RPBE//r²SCAN+rVV10 run on bare rutile SnO2(110), reaction Sn* + 4 CF3COOH(g) → Sn vacancy holding 4 H + Sn(CF3COO)4(g) at a top Sn atom (originally bonded to 5 O), 1.29 nm² cell (remark: r2SCAN+rVV10 missed its lab check on which materials etch; sensitive to the slab's thickness) finished: overall reaction energy per atom removed = -0.99 eV
DFT-r2SCAN run on Al8SbAs7 (F-43m), Pd on Al's site, an ordered alloy, on the 16e site with 3 As + 1 Sb neighbours at a mean 2.49 Å finished: Bader charge of the Pd atom (defect charge +1) = -0.18 e, Bader charge of the Pd atom (defect charge 0) = -0.19 e, Bader charge of the Pd atom (defect charge -2) = -0.28 e
RPBE on r²SCAN geometries run on Ta2N (P-31m, no. 162), Sb_Ta defect (remark: not checked against measurements) finished: solution energy (against bulk Sb and bulk Ta) = 4.25 eV
r²SCAN on r²SCAN+rVV10 geometries run on uncovered (110) face of molybdenum, surface Mo atom (bonded to 10 Mo, and to Ti and I of the adsorbate; level with the adsorbate-free surface's top heavy atom; one of 2 alike) beside intact adsorbed TiI4, coverage 0.89 × 10¹⁴ cm⁻² (remark: partly dissociated, with a bond stretched by over 18%; at best metastable, as a reacted form is lower) finished: Bader charge of Mo (ground state) = -0.07 e, Bader charge of Mo (with the core hole, counting its charge) = -0.52 e
r²SCAN on HSE06 geometries run on α-quartz SiO2, C_O–S_O, charge +1, spin 1/2, about C1 symmetry, nucleus: S with 1 C at 1.76 Å and 2 Si at 2.18 to 2.27 Å, part of the defect, 1.76 Å from the atom with the most spin finished: net spin on the atom (in its Voronoi cell) = 0.098 electrons
r²SCAN on HSE06 geometries run on wurtzite AlN (P63mc, no. 186), B_Al–Si_Al, charge 0, spin 1/2, about C1 symmetry, nucleus: Al with 4 N at 1.89 to 1.92 Å, 3.11 Å from the atom with the most spin finished: quadrupole coupling eQVzz/h of ²⁷Al = 2.01 MHz, net spin on the atom (in its Voronoi cell) = 0.014 electrons
DFT (LDA) run on 6-layer WS2 slab with layer sequence AbA, CaC, BcB, CaC, AbA, BcB, listed from the bottom, stacking written from the bottom layer up, anion sites capitalized (remark: not checked against measurements; the LDA lacks long-range dispersion) finished: interlayer binding energy (per interface) = 12.09 meV/Å²
r²SCAN+rVV10 run on Ru(EtCp)2 adsorbed on hydroxylated bixbyite In2O3(111), with 3.4 bridging OH per nm², molecular adsorbate, areal density 0.56 nm⁻² finished: shortest nonbonded distance from adsorbate Ru to surface H = 2.69 Å, largest change in Ru-C bond length on adsorption = 0.014 Å
DFT (LDA) run on a bilayer of GaSe-type Ga2SSe (Se-Ga-Ga-S from the bottom) on SnS2 in AbC BaaB stacking, sites lettered from the bottom, anions in capitals, strained to a common lattice (remark: not checked against measurements) finished: energy relative to AbC AccA stacking = 12.61 meV per unit cell, interlayer spacing between the facing atomic planes = 3.000 Å, electrostatic potential step (vacuum above minus below) = -171.8 mV, interlayer shear mode of rigid layers = 16.2 cm-1, interlayer breathing mode of rigid layers = 28.9 cm-1
HSE06-D3(BJ)//r²SCAN+rVV10 run on Al0.5Ga0.5N(0001) surface, elsewhere covered by H, reaction CH3* + H* → CH4(g) (recombinative desorption) at two neighbouring top atoms (Ga-CH3 and Ga-H), one top atom in four left bare, the rest capped with H, 1.02 nm² cell (remark: r2SCAN+rVV10 missed its lab check on barriers; one random arrangement of the alloy) finished: activation barrier = 2.53 eV, reverse barrier (from the adsorbed products) = 0.47 eV
HSE06 at r²SCAN's lattice run on 3C-SiC, Si_i defect, 3C polytype, charge +3, Td symmetry, atom: the defect's Si, with 4 C and 6 Si as neighbours finished: single-atom (Einstein) wavenumber (stiffest axis, with all other atoms held) = 556 cm-1
HSE06 on r²SCAN geometries run on In-Ga-Zn oxide (amorphous, 2:3:1 metal atomic ratio), O atom (bonded to 2 Ga and 1 Zn; 3.09 Å from the defect) at an O vacancy (charge +2; the missing O was bonded to 3 In; nearest metals In at 2.2 Å, In at 2.4 Å, In at 2.7 Å, Ga at 2.8 Å and Zn at 3.3 Å) (remark: such values missed their lab check; a learned potential made the glass) finished: quadrupole coupling C_Q of ¹⁷O = 6.24 MHz
r²SCAN+rVV10 run on β-Si3N4(0001) with 6.0 OH and 6.0 NH per nm², after adsorbing 2.7 HCl per nm², 1.50 nm² cell (remark: a rebuilt layer, which a real surface needn't reach; the starting surface has a lower form) finished: mean Bader charge before the modification (surface Si bonded to 1 Cl of the added atoms) = 3.22 e, mean Bader charge after the modification (surface Si bonded to 1 Cl of the added atoms) = 3.18 e, mean length of the intact back bonds to N before the modification (surface Si bonded to 1 Cl of the added atoms) = 1.735 Å, mean length of the intact back bonds to N after the modification (surface Si bonded to 1 Cl of the added atoms) = 1.720 Å
r²SCAN on r²SCAN+rVV10 geometries run on bare GaAs(110), surface Ga atom (bonded to 3 As, and to F of the adsorbate; 0.3 Å below the adsorbate-free surface's top heavy atom) beside the adsorbed product of the step WF6 → WF5* + F*, coverage 0.74 per nm² (remark: the product may have lower forms) finished: Bader charge of Ga (ground state) = 1.07 e
r²SCAN on HSE06 geometries run on ferroelectric orthorhombic HfO2, Si_Hf–Ta_Hf, charge -2, spin 1/2, about C1 symmetry, nucleus: Hf with 7 O at 2.05 to 2.30 Å, 3.47 Å from the atom with the most spin (remark: hardly checked against measurements for such a metal; the electron may be partly the host's own; the isotropic part lacks core polarization) finished: isotropic ¹⁷⁷Hf hyperfine coupling a = 11.6 MHz, axial ¹⁷⁷Hf hyperfine coupling b (A∥ = a + 2b) = -0.24 MHz
transition-state theory on r²SCAN+rVV10 with PBEsol's prefactor run on Nb self-adatom at a close-packed step on Nb(110) (remark: this method missed its lab check on barriers; the program warned about an electronic state; the slab's magnetism may be an artefact) finished: rate per path of descending the step by a hop (25 °C) = 4.9e-15 s⁻¹, rate per path of descending the step by a hop (100 °C) = 1.1e-09 s⁻¹, rate per path of descending the step by a hop (250 °C) = 0.0015 s⁻¹, rate per path of descending the step by a hop (400 °C) = 3.8 s⁻¹
TASK run on a Ge vacancy near the interface of SiO2 on Si0.5Ge0.5(001) strained to Si, 9.0 Å into the Si0.5Ge0.5 from interface 2, at a site bonded to 2 Ge + 2 Si (remark: one site in one model; one charge is only metastable; a nearby site is lower; a lower state of another sort isn't counted; the same calculation in HSE06 missed its lab check) finished: transition level above valence band of Si0.5Ge0.5 (+1/0) = -0.41 eV
HISS run on hexagonal GaN, P_N–Ga_i, spin-polarized, total moment 1 μB at charge state +2 and 0 μB at charge state +1 (remark: one charge is never the lowest (negative U); such values missed their lab check) finished: emission width at 0 K (electron capture at charge +2) = 0.38 eV, emission width at 0 K (hole capture at charge +1) = 0.41 eV
DFT-r2SCAN run on In-Ga-Zn oxide (amorphous, 2:1:3 metal atomic ratio), In atom (bonded to 5 O at 2.07 to 2.26 Å), quenched sample no. 7, free of defects (remark: such values missed their lab check, which had only other elements; a learned potential made the glass) finished: quadrupole coupling C_Q of ¹¹⁵In = 174 MHz, field-gradient asymmetry η = 0.32
HSE06 ΔSCF on r²SCAN geometries run on amorphous Ga2O3, Ga atom (neighbours O at 1.88, 1.94, 1.96 and 2.11 Å; H at 1.59 Å; nearest metal Ga at 2.88 Å; 1.59 Å from the defect) at an O vacancy holding one H (charge -1; as H on metal; the missing O was bonded to 3 Ga; nearest metals Ga at 1.5 Å, Ga at 1.7 Å, Ga at 2.0 Å, Ga at 3.1 Å and Ga at 3.3 Å) (remark: not checked against measurements; a learned potential made the glass; metals trap two of the electrons; without the cell's charged background, about 0.2 eV higher per unit of positive charge) finished: core-level Ga 2p binding-energy shift (relative to its element's mean in the defect-free film) = -0.33 eV
DD-RSH-CAM run on tausonite (SrTiO3), Ce_Ti defect finished: distance from the Ce atom to its nearest neighbour, O (charge 0) = 2.13 Å, displacement of the Ce atom from the lattice site (charge 0) = 0.00 Å
rev-vdW-DF2 run on SiH3 adsorbed on Rh(211) precovered with 5.6 Cl per nm², 1.07 nm² cell (remark: an adsorbed state may be short-lived) finished: shortest bond from adsorbate Si to surface Rh = 2.36 Å, shortest bond from adsorbate H to surface Rh = 1.65 Å, longest Si-H bond length within the adsorbate = 1.87 Å
harmonic transition-state theory on optB88-vdW//rev-vdW-DF2 run on the reaction SiICH3* → SiCH3* + I* on Si/Ti-terminated C54-TiSi2(131) (axes a < b < c) (remark: the same calculation in rev-vdW-DF2 missed its lab check on barriers) finished: log10 of the forward rate constant in s⁻¹ (200 °C) = 11.3, log10 of the forward rate constant in s⁻¹ (300 °C) = 11.5, log10 of the forward rate constant in s⁻¹ (400 °C) = 11.6, log10 of the backward rate constant in s⁻¹ (300 °C, per site at unit coverages) = 3.5
rev-vdW-DF2 run on SiCl2CH3* → CH3* + SiCl2* on Co/Si-terminated CoSi2(110) finished: C-Si distance in the transition state (breaking bond) = 2.25 Å, magnitude of the transition state's imaginary frequency (rigid slab) = 210 cm-1, net Bader charge on the adsorbate in the transition state = -0.28 e, zero-point correction to the forward barrier = -0.03 eV
r²SCAN+rVV10 run on bare InAs(110), etch step *In + *AsH2 + HBr(g) → *In-Br + AsH3(g) (HBr turning AsH2 into AsH3; once the site has reacted with 2 HBr), 1.57 nm² cell finished: In-Br distance in the product between the atoms that were meant to bond = 3.39 Å
r²SCAN-D4/SMD//B3LYP-D4 run on aqueous cleavage of the In-O bond of In(OH)2(H2O)-OZn(OH)(H2O)2 (a cluster model of an oxide of In, Ga, Zn or Sn, such as IGZO or ITO) by H2O2 (keeping its O-O bond), 3 additional explicit water molecules, 1 M etchant, pathway in which the metal first binds the incoming group (remark: this method missed its lab check; the change with temperature is unreliable; the metal has fewer neighbors than in many solids, so may react far more easily than its film; the metal may hold too few waters; ωB97M-V's barriers on metals are below measured ones; forms with a further bridge, which can be much lower, were left out) finished: log10 of the Eyring rate per bond in s⁻¹ (80 °C, 1 mol/L of etchant) = 8.4
r²SCAN+rVV10//rev-vdW-DF2 run on CH3CH(CH2)CH3 adsorbed on Al-terminated θ-CuAl2(001) precovered with 2.7 (Cp) per nm², 1.83 nm² surface supercell (remark: the same calculation in rev-vdW-DF2 missed its lab check on clean surfaces; the layer rearranges into a higher form than its reference, and a lower one may exist) finished: formation energy (against CH4(g) and H2(g)) = 3.21 eV
r²SCAN+rVV10 on rev-vdW-DF2 geometries run on clean ZrN(100) surface, ordered monolayer of the carboxylic acid C19H38O2 (R-COOH → RCOO* + ½ H2, R = octadecyl) (remark: not checked against measurements; a small difference, which magnifies errors) finished: reaction energy per added molecule (on going from 3.18 to 3.82 per nm², negative if favourable) = -5.0 eV, reaction energy per added molecule (on going from 3.82 to 4.77 per nm², negative if favourable) = -4.3 eV
rev-vdW-DF2 run on uncovered (0001) face of ruthenium, band of the symmetric C-H stretch of CH3 bonded to Al and Ru (one mode per cell) at the reacting site after the step AlMe3 → AlMe2* + Me*, 1.0 nm² supercell (remark: not checked against measurements; the product may have lower forms) finished: infrared intensity (per cell, field normal to the surface) = 0.0 km/mol
RPBE//r²SCAN+rVV10 run on monoclinic ZrO2(-111) hydroxylated with 2.3 terminal and 2.3 bridging OH plus 2.3 H2O per nm², etch step *Zr + *OH + HCl(g) + H2O(g) → *Zr-Cl + H2O(g) + H2O(g) (HCl turning OH into H2O, with H2O as the proton's relay), 1.33 nm² supercell (remark: not checked against measurements; no saddle was found; the barrier from the intact adsorbed state is unknown) finished: overall barrier (largest rise from any state to a later one, desorption included) = 0.54 eV
PBEsol on HSE06 geometries run on zinc-blende GaP (F-43m), Mn on Ga's site, charge 0, spin 2, about C3v symmetry, nucleus: Ga with 4 P at 2.36 to 2.37 Å, 3.86 Å from the atom with the most spin, mean of 3 alike finished: net spin on the atom (in its Voronoi cell) = 0.013 electrons
RPBE//r²SCAN+rVV10 run on Si0.5Ge0.5(100)-(2×1) with its dimer atoms each bearing one Cl, etch step (*Si)SiCl3 + Cl(g) → *Si• + SiCl4(g) (Cl• breaking the last Si-Si back bond; once the site has reacted with 2 Cl2), Si site, starting bond distances to Cl/Cl/Cl/Si = 2.05/2.06/2.06/2.46 Å, 1.22 nm² cell (remark: r2SCAN+rVV10 missed its lab check on barriers; includes the strain of a crowded layer; one random arrangement of the alloy; semilocal DFT tends to lower or remove radicals' barriers; without the halogen atom's spin-orbit coupling) finished: transition-state energy (relative to the separated reactants) = 0.31 eV